We ran r²SCAN+U on CaCrO(AsO$_4$) (C2/c, No. 15) (at 300 K) and found that its a-axis lattice thermal conductivity of a single 100 nm grain is 3.6 W/mK, its κ$_L$ ∥ b (within one 100 nm grain) is 3.2 W/mK and its intragranular κ$_{lat}$ along the c axis (grain size 100 nm) is 3.8 W/mK.

When NiMnTeO6 (P42nm) (at 300 K) is calculated with r²SCAN+U, the a-axis lattice thermal conductivity of a single 100 nm grain is 13 W/mK, the κ$_L$ ∥ b (within one 100 nm grain) is 13 W/mK and the intragranular κ$_{lat}$ along the c axis (grain size 100 nm) is 14 W/mK.

When Y$_3$ONS$_2$ (C2/m, No. 12) (at 600 K) is calculated with DFT-r2SCAN, the a-axis lattice thermal conductivity of a single 100 nm grain is 2.3 W/mK, the κ$_L$ ∥ b (within one 100 nm grain) is 4.1 W/mK and the intragranular κ$_{lat}$ along the c axis (grain size 100 nm) is 1.9 W/mK.

When YAlCO (P63mc) (at 600 K) is calculated with DFT-r2SCAN, the a-axis lattice thermal conductivity of a single 100 nm grain is 6.3 W/mK, the κ$_L$ ∥ b (within one 100 nm grain) is 6.3 W/mK and the intragranular κ$_{lat}$ along the c axis (grain size 100 nm) is 5.0 W/mK.

When Ba$_3$Y$_2$Cu$_2$PtO$_{10}$ (C2/m, No. 12) (at 600 K) is calculated with DFT-r2SCAN, the a-axis lattice thermal conductivity of a single 100 nm grain is 1.7 W/mK, the κ$_L$ ∥ b (within one 100 nm grain) is 1.9 W/mK and the intragranular κ$_{lat}$ along the c axis (grain size 100 nm) is 1.8 W/mK.

We ran DFT-r2SCAN on Ba2ZnSi2O7 (C2/c) (at 300 K) and found that its a-axis lattice thermal conductivity of a single 100 nm grain is 2.6 W/mK, its κ$_L$ ∥ b (within one 100 nm grain) is 1.7 W/mK and its intragranular κ$_{lat}$ along the c axis (grain size 100 nm) is 2.7 W/mK.

When AgCuCdSiTe$_4$ (I$\bar{4}$, No. 82) (at 300 K) is calculated with r²SCAN+rVV10, the a-axis lattice thermal conductivity of a single 100 nm grain is 1.2 W/mK, the κ$_L$ ∥ b (within one 100 nm grain) is 1.2 W/mK and the intragranular κ$_{lat}$ along the c axis (grain size 100 nm) is 0.83 W/mK.

We ran DFT-r2SCAN on Cu$_2$CdSiTeSe$_3$ (Cm, No. 8) (at 300 K) and found that its a-axis lattice thermal conductivity of a single 100 nm grain is 1.6 W/mK, its κ$_L$ ∥ b (within one 100 nm grain) is 1.7 W/mK and its intragranular κ$_{lat}$ along the c axis (grain size 100 nm) is 1.4 W/mK.

We ran DFT-r2SCAN on BaBi$_2$Mo$_4$O$_{16}$ (C2/c, No. 15) (at 300 K) and found that its a-axis lattice thermal conductivity of a single 100 nm grain is 1.2 W/mK, its κ$_L$ ∥ b (within one 100 nm grain) is 1.1 W/mK and its intragranular κ$_{lat}$ along the c axis (grain size 100 nm) is 0.82 W/mK.

We ran DFT-r2SCAN on Cs$_2$LiAl$_3$F$_{12}$ (R$\bar{3}$m, No. 166) (at 300 K) and found that its a-axis lattice thermal conductivity of a single 100 nm grain is 2.3 W/mK, its κ$_L$ ∥ b (within one 100 nm grain) is 2.3 W/mK and its intragranular κ$_{lat}$ along the c axis (grain size 100 nm) is 0.83 W/mK.

We ran DFT-r2SCAN on yttrium fluorosulfide (YSF) (R$\bar{3}$m, No. 166) (at 600 K) and found that its a-axis lattice thermal conductivity of a single 100 nm grain is 2.7 W/mK, its κ$_L$ ∥ b (within one 100 nm grain) is 2.7 W/mK and its intragranular κ$_{lat}$ along the c axis (grain size 100 nm) is 1.9 W/mK.

When In2MoO6 (P42/mnm) (at 300 K) is calculated with DFT-r2SCAN, the a-axis lattice thermal conductivity of a single 100 nm grain is 6.0 W/mK, the κ$_L$ ∥ b (within one 100 nm grain) is 6.0 W/mK and the intragranular κ$_{lat}$ along the c axis (grain size 100 nm) is 5.1 W/mK.

We ran DFT-r2SCAN on MgZnPtO$_4$ (Imma, No. 74) (at 300 K) and found that its a-axis lattice thermal conductivity of a single 100 nm grain is 12 W/mK, its κ$_L$ ∥ b (within one 100 nm grain) is 19 W/mK and its intragranular κ$_{lat}$ along the c axis (grain size 100 nm) is 9.1 W/mK.

We ran DFT-r2SCAN on SrAl$_2$Ge$_2$O$_8$ (P$\bar{3}$, No. 147) (at 300 K) and found that its a-axis lattice thermal conductivity of a single 100 nm grain is 3.9 W/mK, its κ$_L$ ∥ b (within one 100 nm grain) is 3.9 W/mK and its intragranular κ$_{lat}$ along the c axis (grain size 100 nm) is 2.8 W/mK.

We ran r²SCAN+U on CrGeVO$_6$ (P4$_2$nm, No. 102) (at 600 K) and found that its a-axis lattice thermal conductivity of a single 100 nm grain is 4.4 W/mK, its κ$_L$ ∥ b (within one 100 nm grain) is 4.4 W/mK and its intragranular κ$_{lat}$ along the c axis (grain size 100 nm) is 4.5 W/mK.

When gadolinium hafnate (Gd$_2$Hf$_2$O$_7$) (C2/m, No. 12) (at 600 K) is calculated with DFT-r2SCAN, the a-axis lattice thermal conductivity of a single 100 nm grain is 2.6 W/mK, the κ$_L$ ∥ b (within one 100 nm grain) is 2.1 W/mK and the intragranular κ$_{lat}$ along the c axis (grain size 100 nm) is 2.3 W/mK.